DFT results

Within r2SCAN ΔSCF on r2SCAN+rVV10 geometries, a C atom (bonded to 3 H and C; one of 2 alike) of intact adsorbed AlMe2(OiPr) on bare, unpassivated (100) MgO (surface coverage 0.71 nm⁻²) (remark: its lab check passed, but had no case like this) is found to have a core-level C 1s binding energy (from the vacuum level of the adsorbate-free surface, calibrated to one measured line) of 289.31 eV.